Computed values

HSE06 predicts that Ba2GeO3(TeO3) (P212121) has a computed energy gap of 3.96 eV.
r2SCAN gives TaW₃ (Fm3̄m) a net transport spin polarization along the majority-spin direction of 0.00 %, a minimum directional plasma frequency of 6.95 eV, a max. eigenvalue of the ωp tensor of 6.95 eV, a ρ × λ of 9.8 10⁻¹⁶ Ω m², a best-axis ρλ product of 9.8 10⁻¹⁶ Ω m² and a ρ0λ along the worst transport axis of 9.8 10⁻¹⁶ Ω m².